Computed values

| Formula | Space group | Case | Functional | Result | measured |
|---|---|---|---|---|---|
| Cu2O(SO4) | C2/m | - | r²SCAN | ΔE_f -1.1 eV per atom | formation enthalpy -927.6 kJ/mol (298 K) |
| PtGeTe | #198 | temperature: 300, bands: hse06, carriers: holes, doping: 19 | AMSET without the carriers' screening of phonons (r2SCAN's bands fitted to HSE06's, with spin-orbit coupling) | Seebeck coefficient calculated with AMSET at room temperature and a hole concentration of 10¹⁹ cm⁻³ 300 μV/K; AMSET power factor S²σ at optimal hole doping at room temperature 145.1 μW/(cm K²); peak thermoelectric power factor (PF) for holes along the most favorable axis calculated with AMSET at room temperature 145.1 μW/(cm K²); AMSET p-type PF_best/PF_worst at room temperature and the optimal doping for the best axis 1.0; peak p-type ZT at room temperature with an assumed lattice thermal conductivity 1.78 | - |
| ReIr | P-6m2 | - | r²SCAN | K_0 398 GPa | - |
| La2ScAlO6 | P21/c | (010) surface | r²SCAN | surface formation energy 1.4 J m⁻² | - |
| RbBaTiTaO6 | #194 | - | r²SCAN | V/N 14 Å³/atom | - |
| magnesium hafnium sulfide (MgHfS3) | #148 | - | r2SCAN+rVV10 | G 38 GPa; elastic modulus 99 GPa | - |
| InGaTeSe | #160 | temperature: 600, bands: hse06, carriers: electrons, doping: 19 | r2SCAN's bands fitted to HSE06's (with spin-orbit coupling) | HSE06+SOC band gap of the bands used 1.04 eV | - |
| osmium beryllium silicide (OsBeSi) | #43 | - | r²SCAN | ρ 11.10 g cm⁻³; atomisation energy per atom 6.04 eV per atom | - |
| hafnium oxide (HfO2) | #61 | (111) facet | r²SCAN | surface formation energy 1.4 J m⁻² | - |
| Li3Zr4Pt4In3Sn | #160 | - | r2SCAN+rVV10 | ρ 10.05 g cm⁻³; energy above the convex hull of competing phases 9 meV atom⁻¹; atomisation energy per atom 5.23 eV per atom | - |
| MnCu7 | C2/m | - | r²SCAN | maximum atomic magnetic moment μ_max 3.85 Bohr magnetons; saturation magnetisation μ_0M_s 0.00 T; magnitude of the spin polarisation P at the Fermi energy 0.00 %; ferromagnetic stabilization energy relative to the lowest competing magnetic order -23 meV per magnetic atom | - |
| tungsten phosphide (WP) | #105 | (103) facet | r²SCAN | surface formation energy 2.0 J m⁻² | - |
| LiAsP2O7 | #5 | - | HSE06, on the structure from r2SCAN, of the electrons alone, at long wavelengths | HSE06 birefringence 0.079; refractive index n (HSE06) 1.780 | - |
| Rb2BrCl5 | #166 | - | r2SCAN+rVV10 | ΔE_f -1.3 eV per atom | - |
| Ta12C7N | #1 | - | r2SCAN, intrinsic part, bands filled at 300 K | σ_SH (r2SCAN) -740 ħ/e S/cm; σ_SH (r2SCAN, spin ∥ spin current) 482 ħ/e S/cm | - |
| Be8GeSi2As2Se7 | #31 | - | r²SCAN | K_0 80 GPa | - |